{"compound": "unsupported 8-cation-layer ZrO₂ (011) slab cleaved from the monoclinic P21/c phase", "system": "uncovered surfaces", "method": "r2SCAN+rVV10", "remark": "not checked against measurements; the k-mesh can miss a band edge", "ionization energy averaged over both surfaces [eV]": 6.30, "χ (mean of both faces) [eV]": 2.11, "calculated energy gap (counting any surface states) [eV]": 4.19}
{"compound": "unsupported 8-cation-layer HfO₂ (1̄01) slab cleaved from the monoclinic P21/c phase", "system": "biaxial strain ε = -1.5%, bare surfaces", "method": "HSE06 on r2SCAN+rVV10 geometries", "remark": "not checked against measurements; the k-mesh can miss a band edge", "ionization energy averaged over both surfaces [eV]": 7.37, "χ (mean of both faces) [eV]": 1.96, "calculated energy gap (counting any surface states) [eV]": 5.41}
{"compound": "unsupported 6-cation-layer Hf₀.₅Zr₀.₅O₂ (001) slab cleaved from the monoclinic P21/c phase", "system": "alternating Hf and Zr planes, 2 O adsorbed as peroxide on each surface per 27 Å² cell", "method": "HSE06 on r2SCAN+rVV10 geometries", "remark": "not checked against measurements; the k-mesh can miss a band edge", "ionisation energy I measured to the upper of the slab's two vacuum levels [eV]": 8.49, "IE (lower-E_vac face) [eV]": 8.46, "E_vac − E_CBM at the surface with the higher vacuum level [eV]": 4.06, "EA (lower-vacuum-level face) [eV]": 4.03, "calculated energy gap (counting any surface states) [eV]": 4.43}
{"compound": "unsupported 5-cation-layer slab model of the brookite TiO₂ (010) surface", "system": "indices in the a, b, c = 9.2, 5.4, 5.1 Å setting, adsorbate-free", "method": "r2SCAN+rVV10", "remark": "the same calculation in HSE06 missed its lab check; the k-mesh can miss a band edge", "bulk-referenced ionization potential (average of the two surfaces) [eV]": 7.43}
{"compound": "a free-standing (001) film of 6 cation layers cut from β (C2/m) Ga2O3", "system": "indexed on a 12.2 × 3.0 × 5.8 Å cell, 2×1 cell, with 1 × (O added as a peroxide) on each face per 37 Å² cell", "method": "r2SCAN+rVV10", "remark": "not checked against measurements; the k-mesh can miss a band edge", "ionization energy averaged over both surfaces [eV]": 7.19, "χ (mean of both faces) [eV]": 4.96, "calculated energy gap (counting any surface states) [eV]": 2.23}
{"compound": "freestanding (0001)-oriented α-Al₂O₃ (corundum structure, R3̄c) film 8 cation layers thick", "system": "indexed with a = 4.8 Å, b = 4.8 Å, c = 13.0 Å, slab cell relaxed in plane, per-area values normalized to the as-cut area, no adsorbates", "method": "one-shot HSE06 on r2SCAN+rVV10 orbitals and geometries", "remark": "not checked against measurements; the k-mesh can miss a band edge", "ionization energy averaged over both surfaces [eV]": 7.65, "χ (mean of both faces) [eV]": 1.23, "calculated energy gap (counting any surface states) [eV]": 6.42}